Calculated properties

A V_{Ga}-Te_{As} pair in ZB GaAs (charge 0, spin 1, about C3v symmetry, nucleus: As with 4 Ga at 2.45 to 2.47 Å, 4.11 Å from the atom with the most spin, mean of 3 alike) was studied in HSE06 (remark: the ground state is unsure; probably depends on the cell's size), where its quadrupole coupling eQVzz/h of ⁷⁵As equals 8.33 MHz, its field-gradient asymmetry η equals 0.54, its net spin on the atom (in its Voronoi cell) equals 0.031 electrons, its net s spin on the atom (in its PAW sphere) equals 0.001 electrons and its net p spin on the atom (in its PAW sphere) equals 0.018 electrons.